1. MnCr5O16 (P2/m, No. 10): r²SCAN+U crystal density 3.23 g/cm^3, signed distance to the hull of all other phases (positive above) 61 meV per atom
2. NaBeSb (P-6m2, No. 187): r2SCAN crystal density 3.59 g/cm^3, signed distance to the hull of all other phases (positive above) 31 meV per atom, crystal binding energy relative to isolated atoms 2.75 eV atom⁻¹; vs expt.: NaBeSb (Ni2In type, P63/mmc): density = 3.71 g/cm³ (directly measured density)
3. Si2O2NF (P21, No. 4): optB86b-vdW crystal density 2.69 g/cm^3, signed distance to the hull of all other phases (positive above) 14 meV per atom
4. BaBeSi2Te6 (P1, No. 1): r²SCAN+rVV10 crystal density 5.11 g/cm^3, signed distance to the hull of all other phases (positive above) 30 meV per atom, crystal binding energy relative to isolated atoms 3.63 eV atom⁻¹
5. Lu2Cr2O7 (C2/m, No. 12): r²SCAN+U crystal density 6.28 g/cm^3, signed distance to the hull of all other phases (positive above) 79 meV per atom
6. PaN2 (P21/c): r2SCAN crystal density 10.61 g/cm^3, crystal binding energy relative to isolated atoms 6.92 eV atom⁻¹
7. BaAlSi (P-6m2, No. 187): r2SCAN crystal density 3.82 g/cm^3, signed distance to the hull of all other phases (positive above) -30 meV per atom, crystal binding energy relative to isolated atoms 3.90 eV atom⁻¹, total DOS at the Fermi energy 0.46 per eV per atom
8. Hg2Ge3S7 (P2, No. 3): r2SCAN crystal density 4.43 g/cm^3, signed distance to the hull of all other phases (positive above) 51 meV per atom, crystal binding energy relative to isolated atoms 3.06 eV atom⁻¹
9. NiVO3 (P-1): r²SCAN+U crystal density 5.32 g/cm^3, signed distance to the hull of all other phases (positive above) 15 meV per atom
10. Ti2F5 (C2/c): r²SCAN+U crystal density 3.31 g/cm^3
11. HfAuAl (R3m, No. 160): r2SCAN crystal density 11.57 g/cm^3, crystal binding energy relative to isolated atoms 5.04 eV atom⁻¹, total DOS at the Fermi energy 0.12 per eV per atom
12. Fe3Ti5O12 (P1, No. 1): r²SCAN+U crystal density 4.67 g/cm^3, signed distance to the hull of all other phases (positive above) 54 meV per atom
13. Cu2Fe2TeS3 (C2): r2SCAN crystal density 4.86 g/cm^3, signed distance to the hull of all other phases (positive above) 39 meV per atom, crystal binding energy relative to isolated atoms 3.94 eV atom⁻¹
14. MgAl2ZrN4 (I-4, No. 82): r2SCAN crystal density 3.85 g/cm^3, signed distance to the hull of all other phases (positive above) 163 meV per atom, crystal binding energy relative to isolated atoms 5.67 eV atom⁻¹
15. NpPd2Ge2 (P4/nmm, No. 129): r2SCAN crystal density 10.53 g/cm^3, crystal binding energy relative to isolated atoms 4.73 eV atom⁻¹
16. Cs2WI6 (I4/mmm, No. 139): r²SCAN+rVV10 crystal density 5.39 g/cm^3, signed distance to the hull of all other phases (positive above) -9 meV per atom, crystal binding energy relative to isolated atoms 2.98 eV atom⁻¹
17. Sr2CuO2Br2 (I4/mmm, No. 139): r2SCAN crystal density 5.03 g/cm^3, signed distance to the hull of all other phases (positive above) -28 meV per atom, crystal binding energy relative to isolated atoms 4.45 eV atom⁻¹
18. Fe12As5 (R32, No. 155): PBE crystal density 8.18 g/cm^3, signed distance to the hull of all other phases (positive above) 67 meV per atom, crystal binding energy relative to isolated atoms 4.40 eV atom⁻¹, total DOS at the Fermi energy 0.67 per eV per atom
19. RbAl2PS6 (I422): r2SCAN crystal density 2.06 g/cm^3, crystal binding energy relative to isolated atoms 3.95 eV atom⁻¹
20. CaAgSb (Pnma, No. 62): r²SCAN+rVV10 crystal density 6.08 g/cm^3, signed distance to the hull of all other phases (positive above) 8 meV per atom, crystal binding energy relative to isolated atoms 3.52 eV atom⁻¹
21. Li2ZrPd2As2 (R-3m): r2SCAN crystal density 7.01 g/cm^3, crystal binding energy relative to isolated atoms 4.07 eV atom⁻¹, total DOS at the Fermi energy 0.20 per eV per atom
22. CoMoTeO6 (P21212): r²SCAN+U+rVV10 crystal density 5.44 g/cm^3, signed distance to the hull of all other phases (positive above) 12 meV per atom
23. YCo3Si2 (P6/mmm): PBE crystal density 6.52 g/cm^3, signed distance to the hull of all other phases (positive above) 13 meV per atom, crystal binding energy relative to isolated atoms 5.43 eV atom⁻¹, total DOS at the Fermi energy 0.43 per eV per atom
24. TiMn2B4 (Immm, No. 71): r2SCAN crystal density 5.61 g/cm^3, crystal binding energy relative to isolated atoms 5.84 eV atom⁻¹, total DOS at the Fermi energy 0.265 per eV per atom
25. BaPdCl4 (P42/mmc, No. 131): r²SCAN+rVV10 crystal density 3.41 g/cm^3, signed distance to the hull of all other phases (positive above) 60 meV per atom, crystal binding energy relative to isolated atoms 3.80 eV atom⁻¹
26. YBi2O4Cl (P4/mmm, No. 123): r²SCAN+rVV10 crystal density 7.66 g/cm^3, signed distance to the hull of all other phases (positive above) -85 meV per atom, crystal binding energy relative to isolated atoms 5.07 eV atom⁻¹
27. HgF (I4/mmm, No. 139): r²SCAN+D4 crystal density 10.04 g/cm^3, signed distance to the hull of all other phases (positive above) -103 meV per atom; vs expt.: density = 8.73 g/cm³
28. Ca2Mn3Nb2O12 (R3): r2SCAN crystal density 4.57 g/cm^3, signed distance to the hull of all other phases (positive above) 42 meV per atom, crystal binding energy relative to isolated atoms 5.89 eV atom⁻¹
29. BaS (Pm-3m, No. 221): r2SCAN crystal density 4.99 g/cm^3, signed distance to the hull of all other phases (positive above) 190 meV per atom, crystal binding energy relative to isolated atoms 4.73 eV atom⁻¹; vs expt.: BaS (Fm-3m): density = 4.25 g/cm³, cohesive energy = 918 kJ/mol (heats of formation)
30. HgReCl6 (P312, No. 149): r²SCAN+rVV10 crystal density 4.71 g/cm^3, signed distance to the hull of all other phases (positive above) 7 meV per atom, crystal binding energy relative to isolated atoms 2.96 eV atom⁻¹
31. HfS2 (P-3m1, No. 164): PBE crystal density 5.09 g/cm^3, signed distance to the hull of all other phases (positive above) -85 meV per atom, crystal binding energy relative to isolated atoms 5.75 eV atom⁻¹; vs expt.: density = 6.03 g/cm³ (hexagonal, theoretical density)
32. Li2AgFeO4 (I-4m2, No. 119): r²SCAN+U crystal density 5.23 g/cm^3, signed distance to the hull of all other phases (positive above) 67 meV per atom